Computed values

Q: What does r2SCAN+U+rVV10 give for K2TlMnI6 (P1)?
A: The ΔEf is -1.01 eV per atom.

Task: estimate the DFT-r2SCAN result for ScHfPt (Pnma).
Answer: ΔEf -1.00 eV per atom

Task: estimate the DFT-r2SCAN result for Li₄ZnN₃H₃ (Imm2, #44).
Answer: ΔEf -0.53 eV per atom

Q: What does DFT-r2SCAN give for Ti₂Ta₂Pt (I4/mmm, #139)?
A: The ΔEf is -0.45 eV per atom.

Q: What does DFT-r2SCAN give for K₂Pt(NO₂)₄Cl₂ (P2₁/c, #14)?
A: The ΔEf is -0.76 eV per atom.

Task: estimate the DFT-r2SCAN result for MnCoRuAl (F4̄3m, #216).
Answer: ΔEf -0.41 eV per atom

Q: What does DFT-r2SCAN give for CaAlSiO₄(OH) (P2₁2₁2₁, #19)?
A: The ΔEf is -2.94 eV per atom.

Q: What does r2SCAN+rVV10 give for Fr₃TiTe₃ (C2/m, #12)?
A: The ΔEf is -1.13 eV per atom.

Task: estimate the r2SCAN+rVV10 result for FrNa₅As₂ (Immm, #71).
Answer: ΔEf -0.48 eV per atom

Q: What does DFT-r2SCAN give for L21 Co₂NbAl?
A: The ΔEf is -0.46 eV per atom.

Task: estimate the DFT-r2SCAN result for BaPd4P2 (Cmmm).
Answer: ΔEf -0.74 eV per atom

Task: estimate the r2SCAN+rVV10 result for NaAg2OsBr8 (P2/m).
Answer: ΔEf -0.53 eV per atom

Task: estimate the r2SCAN+rVV10 result for C6H2N6O2 (P21/c).
Answer: ΔEf -0.01 eV per atom

Task: estimate the r2SCAN+rVV10 result for Rb₃Ag₂PdBr₉ (P3̄m1, #164).
Answer: ΔEf -1.07 eV per atom

Q: What does r2SCAN+rVV10 give for PbBi₂Se₄ (R3̄m, #166)?
A: The ΔEf is -0.50 eV per atom.

Task: estimate the DFT-r2SCAN result for Ca₂Ir₂Pt (Immm, #71).
Answer: ΔEf -0.63 eV per atom

Task: estimate the r2SCAN+U result for K₃TiF₆ (P1̄, #2).
Answer: ΔEf -3.35 eV per atom

Task: estimate the DFT-r2SCAN result for V₅CrRu₂ (I4/mmm, #139).
Answer: ΔEf -0.29 eV per atom

Task: estimate the DFT-r2SCAN result for CaLu2 (Fd-3m).
Answer: ΔEf 0.24 eV per atom

Q: What does DFT-r2SCAN give for LaPd5Sn2 (Immm)?
A: The ΔEf is -0.65 eV per atom.

Q: What does r2SCAN+rVV10 give for C₅H₆ClN₃O (Pnma, #62)?
A: The ΔEf is -0.20 eV per atom.

Task: estimate the DFT-r2SCAN result for Na₂Ca(CO₃)₂ (R3̄, #148).
Answer: ΔEf -2.13 eV per atom

Q: What does r2SCAN+U give for RbMnPuCl₆ (P3̄1c, #163)?
A: The ΔEf is -2.14 eV per atom.

Q: What does DFT-r2SCAN give for Mg2CuIn (I4/mmm)?
A: The ΔEf is -0.04 eV per atom.